compound & space group & case & theory & remark & result \\
\hline
Ba2NiPd3P8 & P-4m2 & - & DFT (r2SCAN) & - & calculated VBM–CBM gap 0.0 eV \\
SrMgNiGa & R3m & - & hybrid DFT (HSE06) & - & calculated VBM–CBM gap 0.0 eV \\
rock-salt InAs & Fm-3m & Re substituting for In, 1 in 16 & DFT (r2SCAN) & doubtful & substitution energy 1.3 eV \\
Ti3TaRu2 & P4/mmm & - & SOGGA & doubtful: it includes the strain energy of another functional's geometry & formation energy from the elements -0.5 eV per atom \\
sanguite (KCuCl3) & P21/c & (010) surface, 13.7 Å film & DFT (r2SCAN) & not the ground state; doubtful: it includes the strain energy of another functional's geometry & surface energy σ 0.2 J m-2 \\
Pd5BiAs & P4/mmm & - & r2SCAN+SOC & - & mean density of states in a window of roughly ±0.4 eV centred on E_F 0.498 states/eV per atom \\
Cd4ZnSeTe4 & Cm & neutral Cd vacancy defect (v_Cd) (site 3 of 4), simulation box of 30 atoms & DFT (r2SCAN) & doubtful: the moment doesn't fit the electron count, so bands are partly filled on this k-mesh & net spin magnetic moment per cell 0.779 Bohr magnetons; largest local spin magnetic moment μ_spin 0.138 Bohr magnetons \\
iron (Fe) & - & (0001) slab, ca. 8 Å thick, outermost iron exchanged for nickel & DFT (LDA) & - & work function Φ 5.2 eV \\
Ca4S3 (10-11) surface & R-3m & film thickness 10.2 Å & DFT (PBEsol) & - & surface energy σ 1.1 J m-2 \\
V4W5 (110) surface & I4/mmm & film thickness 13.0 Å & hybrid DFT (HSE06) & - & calculated VBM–CBM gap 0.0 eV \\
SrScCuSSe2 (110) surface & Cmcm & film thickness 11.2 Å & PET-MAD-S 1.6 (machine-learned potential) & - & surface energy σ 0.7 J m-2 \\
Ti5Pd3 (110) surface & P4/mmm & film thickness 10.2 Å & SevenNet-0 (machine-learned potential) & - & surface energy σ 1.5 J m-2 \\